Simulation summary

Task: estimate the r²SCAN result for an O atom (bonded to 2 Ga and 2 Zn; 3.77 Å from the defect) at an O vacancy (charge 0; the missing O was bonded to 1 In, 1 Ga and 1 Zn; nearest metals Ga at 1.8 Å, In at 2.1 Å, Zn at 2.4 Å, Ga at 2.8 Å and Ga at 3.2 Å) in amorphous form of InGaZnO4 (remark: such values missed their lab check; a learned potential made the glass; it may ionize in a larger cell).
Answer: quadrupole coupling C_Q of ¹⁷O -2.99 MHz and field-gradient asymmetry η 0.82